Q: What does HSE06 + SOC give for holes in the valence band of LaBO3 (space group #62)?
A: The Seebeck coefficient at 300 K and a carrier concentration of 1e+18 cm⁻³ is 709 uV/K, the Seebeck coefficient at 300 K and a carrier concentration of 1e+19 cm⁻³ is 510 uV/K, the Seebeck coefficient at 300 K and a carrier concentration of 1e+20 cm⁻³ is 314 uV/K and the Seebeck coefficient at 300 K and a carrier concentration of 1e+21 cm⁻³ is 124 uV/K.

Task: estimate the HSE06 + SOC result for holes in the valence band of In2ZnTeSe3 (space group #1).
Answer: Seebeck coefficient at 300 K and a carrier concentration of 1e+18 cm⁻³ 408 uV/K, Seebeck coefficient at 300 K and a carrier concentration of 1e+19 cm⁻³ 222 uV/K, Seebeck coefficient at 300 K and a carrier concentration of 1e+20 cm⁻³ 90 uV/K and Seebeck coefficient at 300 K and a carrier concentration of 1e+21 cm⁻³ 41 uV/K

Task: estimate the HSE06 + SOC result for electron transport in BeCdS2 (space group #115).
Answer: Seebeck coefficient at 300 K and a carrier concentration of 1e+18 cm⁻³ -317 uV/K, Seebeck coefficient at 300 K and a carrier concentration of 1e+19 cm⁻³ -139 uV/K and Seebeck coefficient at 300 K and a carrier concentration of 1e+20 cm⁻³ -37 uV/K

Q: What does HSE06 + SOC give for holes in the valence band of MgAg2SiTe4 (space group #121)?
A: The Seebeck coefficient at 300 K and a carrier concentration of 1e+18 cm⁻³ is 391 uV/K, the Seebeck coefficient at 300 K and a carrier concentration of 1e+19 cm⁻³ is 217 uV/K, the Seebeck coefficient at 300 K and a carrier concentration of 1e+20 cm⁻³ is 111 uV/K and the Seebeck coefficient at 300 K and a carrier concentration of 1e+21 cm⁻³ is 50 uV/K.

Q: What does HSE06 + SOC give for holes in the valence band of InGeS3 (space group #12)?
A: The Seebeck coefficient at 300 K and a carrier concentration of 1e+18 cm⁻³ is 616 uV/K, the Seebeck coefficient at 300 K and a carrier concentration of 1e+19 cm⁻³ is 418 uV/K, the Seebeck coefficient at 300 K and a carrier concentration of 1e+20 cm⁻³ is 224 uV/K and the Seebeck coefficient at 300 K and a carrier concentration of 1e+21 cm⁻³ is 51 uV/K.

Q: What does HSE06 + SOC give for electron transport in chalcopyrite ZnGeSb2?
A: The Seebeck coefficient at 300 K and a carrier concentration of 1e+18 cm⁻³ is -377 uV/K, the Seebeck coefficient at 300 K and a carrier concentration of 1e+19 cm⁻³ is -204 uV/K, the Seebeck coefficient at 300 K and a carrier concentration of 1e+20 cm⁻³ is -91 uV/K and the Seebeck coefficient at 300 K and a carrier concentration of 1e+21 cm⁻³ is -34 uV/K.

Q: What does HSE06 + SOC give for electron transport in GaNaH3BP2O10 (space group #15)?
A: The Seebeck coefficient at 300 K and a carrier concentration of 1e+18 cm⁻³ is -407 uV/K, the Seebeck coefficient at 300 K and a carrier concentration of 1e+19 cm⁻³ is -216 uV/K and the Seebeck coefficient at 300 K and a carrier concentration of 1e+20 cm⁻³ is -69 uV/K.

Task: estimate the r2SCAN + SOC result for electron transport in TlVO2(SO4)·3H2O (space group #4) (remark: The electrons are so heavy that they may hop rather than move in bands, which the calculation assumes).
Answer: Seebeck coefficient at 300 K and a carrier concentration of 1e+18 cm⁻³ -747 uV/K, Seebeck coefficient at 300 K and a carrier concentration of 1e+19 cm⁻³ -548 uV/K, Seebeck coefficient at 300 K and a carrier concentration of 1e+20 cm⁻³ -351 uV/K and Seebeck coefficient at 300 K and a carrier concentration of 1e+21 cm⁻³ -156 uV/K